Calculated properties

hybrid DFT (HSE06) gives LaCuV2O7Cl [P4/mmm] (on the lattice of LaCuTa2O7Cl) a largest spin moment on one atom of 0.771 μB.
hybrid DFT (HSE06) gives orthorhombic CrSiO₃ [Pmma, no. 51] (remark: not the ground state) a largest spin moment on one atom of 3.677 μB.
mBEEF gives hexagonal GdF₃ [P6₃/mmc, no. 194] a largest spin moment on one atom of 6.824 μB.
DFT (r2SCAN) predicts that tetragonal LaCoO₃ [P4/mbm, no. 127] (remark: doubtful) has a largest spin moment on one atom of 0.054 μB.
DFT (PBEsol) predicts that orthorhombic Sc₃FeO₆ [Cmc2₁, no. 36] (in the ferromagnetic phase) has a largest spin moment on one atom of 3.763 μB.
Hartree-Fock gives orthorhombic perovskite ScVO₃ (uniaxial [010] strain of +1%, laterally clamped) a largest spin moment on one atom of 1.715 μB.
PBE+U predicts that orthorhombic Ca₃EuBi₁₆ [Imm2, no. 44] has a largest spin moment on one atom of 6.750 μB.
TM gives trigonal SrMnSeO₆ [P312, no. 149] (in the unit cell of SrMnSO₆) a largest spin moment on one atom of 2.624 μB.
TM gives monoclinic FePb₂SeTe₂ [C2/m, no. 12] a largest spin moment on one atom of 3.042 μB.
PBE+U gives monoclinic HgVF₅ [C2/c, no. 15] a largest spin moment on one atom of 1.890 μB.
DFT (r2SCAN) predicts that monoclinic Cu₂MnSiS₃Se [Cm, no. 8] has a largest spin moment on one atom of 4.345 μB.
PBE+U predicts that monoclinic Li₅Fe₂Cr₅O₁₂ [C2, no. 5] has a largest spin moment on one atom of 3.710 μB.
DFT (r2SCAN) gives HoAs2O4Cl [P4/mmm] a largest spin moment on one atom of 3.883 μB.
r2SCANh predicts that tetragonal Sr₂CrTaO₆ [P4/mbm, no. 127] (remark: not the ground state) has a largest spin moment on one atom of 2.778 μB and a median energy of the optical transitions of 9.297 eV.
hybrid DFT (HSE06) gives MnFe3S4 [P-42m] (on the lattice of MnFe3Se4) a largest spin moment on one atom of 4.152 μB.
DFT (PBEsol) predicts that trigonal RbCrVCl₆ [P312, no. 149] has a largest spin moment on one atom of 3.120 μB.
DFT-LDA predicts that monoclinic CrBr₂ [C2/m, no. 12] has a largest spin moment on one atom of 3.979 μB.
TPSSh gives monoclinic CrSeBr [C2/m, no. 12] (in the unit cell of CrTeBr) a largest spin moment on one atom of 3.225 μB.
DFT (PBEsol) gives NiBiF5 [C2/c] (spins 90° spiral) a largest spin moment on one atom of 1.650 μB and an energy relative to the parallel start of -20.91 meV per Ni atom.
hybrid DFT (HSE06) predicts that tetragonal LaNi₂S₄ [I4₁/a, no. 88] (in the ferromagnetic phase) has a largest spin moment on one atom of 0.547 μB.
optPBE-vdW gives rhombohedral Na₂Mn₃Cl₈ [R3̄m, no. 166] (parallel spins) a largest spin moment on one atom of 4.456 μB.
DFT (r2SCAN) predicts that monoclinic Sr₂CoN₂O₈ [C2/m, no. 12] (under an applied pressure of 8 GPa) (remark: doubtful: differences from other cells or methods may come from unequal k-meshes, smearings or other settings) has a largest spin moment on one atom of 1.014 μB.
DFT-LDA gives hexagonal RbGdS₂ [P6₃/mmc, no. 194] a largest spin moment on one atom of 6.905 μB.
HSE06+D3(BJ) predicts that triclinic FeTeCl₇ [P1, no. 1] (under an applied pressure of 4 GPa) has a largest spin moment on one atom of 3.961 μB.